According to rev-vdW-DF2, an ordered monolayer of the carboxylic acid C7HF5O2 (R-COOH → RCOO* + H*, R = pentafluorophenyl, H* on a surface anion) on bare (001)-oriented monoclinic HfO₂ surface (coverage 3.79 molecules nm⁻², 2 per surface cell) (remark: includes a rearrangement of the surface) has an avg. no. of bonds to substrate of 3 per molecule and a mean bonding distance between oxygen in the molecule and hafnium in the surface of 2.35 Å. According to rev-vdW-DF2, an ordered monolayer of the thiol C12H10S (R-SH → RS* + H*, R = biphenyl-4-yl, H* on a surface anion) on bare AlN(101̄0) surface (coverage 2.59 molecules nm⁻², 2 per surface cell) has an avg. no. of bonds to substrate of 1.5 per molecule, a mean bonding distance between sulfur in the molecule and aluminum in the surface of 2.27 Å and a C(molecule)–Al(surface) bond length of 2.31 Å. According to rev-vdW-DF2, an ordered monolayer of the thiol C6HF5S (R-SH → RS* + H*, R = pentafluorophenyl, H* on a surface anion) on pristine (101̄0) surface of wurtzite ZnO (coverage 3.98 molecules nm⁻², 2 per surface cell) has an avg. no. of bonds to substrate of 1.5 per molecule and a mean bonding distance between sulfur in the molecule and zinc in the surface of 2.37 Å. At the rev-vdW-DF2 level, an ordered monolayer of the carboxylic acid C3H6O2 (R-COOH → RCOO* + ½ H2, R = ethyl) on (111) face of bare rhodium (coverage 4.02 molecules nm⁻², 1 per surface cell) shows an avg. no. of bonds to substrate of 2 per molecule and a mean bonding distance between oxygen in the molecule and rhodium in the surface of 2.08 Å. According to rev-vdW-DF2, an ordered monolayer of the carboxylic acid C7H6O2 (R-COOH → RCOO* + ½ H2, R = phenyl) on (0001) face of bare rhenium (coverage 3.81 molecules nm⁻², 2 per surface cell) (remark: a ring has leant over, and binds through its carbons) has an avg. no. of bonds to substrate of 4.5 per molecule, a mean bonding distance between oxygen in the molecule and rhenium in the surface of 2.11 Å and a mean bonding distance between carbon in the molecule and rhenium in the surface of 2.42 Å.